Computed values

r²SCAN with HSE06 band edges run on luzonite Ga3AlAs4 (P-43m), interstitial O, an ordered alloy, in the growth that favours it most, with chemical potentials relative to the elements of -4.68 eV for O (remark: a lower state may be missing; not checked against measurements) finished: formation energy with Fermi level at valence band top (charge 0) = 3.12 eV, formation energy with Fermi level at valence band top (charge -2) = 5.82 eV, formation energy with Fermi level in mid gap = 3.12 eV
r²SCAN with HSE06 band edges + a polaron self-interaction correction run on HfO4Zr (P-1), Sc_{Zr} center, an ordered alloy, in the growth that favours it most, with chemical potentials relative to the elements of -8.01 eV for Sc and -9.04 eV for Zr (remark: not checked against measurements) finished: formation energy with Fermi level at valence band top (charge 0) = 1.68 eV
r²SCAN with HSE06 band edges run on GaAl3P4 (P-43m), Na on Ga's site, an ordered alloy, in the growth that favours it most, with chemical potentials relative to the elements of -0.71 eV for Na and -0.74 eV for Ga (remark: not converged with the cell's size; not checked against measurements) finished: formation energy with Fermi level at valence band top (charge +1) = 3.01 eV
r²SCAN with HSE06 band edges run on ζ-Nb2O5, As_{Nb} center, in the growth that favours it most, with chemical potentials relative to the elements of -2.35 eV for As and -7.36 eV for Nb (remark: not checked against measurements) finished: formation energy with Fermi level at valence band top (charge +2) = -0.14 eV
r²SCAN with HSE06 band edges run on MgSe8Zn7 (F-43m), B_{Se} center, an ordered alloy, on the 16e site with 4 Zn neighbours at a mean 2.47 Å, in the growth that favours it most, with chemical potentials relative to the elements of -0.01 eV for B and -1.7 eV for Se (remark: an unsure finite-size correction; not checked against measurements) finished: formation energy with Fermi level at valence band top (charge -3) = 10.18 eV
r²SCAN with HSE06 band edges run on cubic O3Sc2 (Ia-3), Se_{O} center, in the growth that favours it most, with chemical potentials relative to the elements of 0 eV for Se and -3.15 eV for O (remark: not checked against measurements) finished: formation energy with Fermi level at valence band top (charge +3) = -2.07 eV, formation energy with Fermi level at valence band top (charge +2) = -1.14 eV, formation energy with Fermi level at valence band top (charge 0) = 3.09 eV, formation energy with Fermi level at valence band top (charge -2) = 13.70 eV, formation energy with Fermi level in mid gap = 3.09 eV
r²SCAN with HSE06 band edges run on rhombohedral FOY, Au_{i} center, in the growth that favours it most, with chemical potentials relative to the elements of 0 eV for Au (remark: a lower state may be missing; an unsure finite-size correction; not checked against measurements) finished: formation energy with Fermi level at valence band top (charge +4) = -1.08 eV, formation energy with Fermi level at valence band top (charge +3) = -0.60 eV
r²SCAN with HSE06 band edges run on Al8As7Sb (F-43m), Ba_{Al} center, an ordered alloy, on the 16e site with 4 As neighbours at a mean 2.48 Å, in the growth that favours it most, with chemical potentials relative to the elements of -2.39 eV for Ba and -0.4 eV for Al (remark: not converged with the cell's size; not checked against measurements) finished: formation energy with Fermi level at valence band top (charge 0) = 3.43 eV, formation energy with Fermi level at valence band top (charge -1) = 4.25 eV, formation energy with Fermi level in mid gap = 3.42 eV
r²SCAN with HSE06 band edges run on AlGa3P4 (P-43m), Sc_{Al} center, an ordered alloy, in the growth that favours it most, with chemical potentials relative to the elements of -2.35 eV for Sc and -0.44 eV for Al (remark: not checked against measurements) finished: formation energy with Fermi level at valence band top (charge 0) = 1.82 eV, formation energy with Fermi level at valence band top (charge -1) = 4.19 eV, formation energy with Fermi level in mid gap = 1.82 eV
HSE06 hybrid DFT run on cubic AsB, Ar_{i} center, with the pure elements as reservoirs (remark: a lower state may be missing; not checked against measurements) finished: formation energy with Fermi level at valence band top (charge +1) = 10.62 eV
r²SCAN with HSE06 band edges run on α-Ge, Nb_{Ge} center, in the growth that favours it most, with chemical potentials relative to the elements of -0.98 eV for Nb and 0 eV for Ge (remark: an unsure finite-size correction; not checked against measurements) finished: formation energy with Fermi level at valence band top (charge 0) = 3.63 eV, formation energy with Fermi level at valence band top (charge -1) = 3.79 eV, formation energy with Fermi level in mid gap = 3.41 eV
r²SCAN with HSE06 band edges run on Al3As4In (P-43m), Y_{Al} center, an ordered alloy, in the growth that favours it most, with chemical potentials relative to the elements of -2.86 eV for Y and -0.47 eV for Al (remark: the defect may not keep this charge in a larger cell; not checked against measurements) finished: formation energy with Fermi level at valence band top (charge +1) = 2.33 eV, formation energy with Fermi level at valence band top (charge -1) = 4.38 eV, formation energy with Fermi level at valence band top (charge -2) = 7.11 eV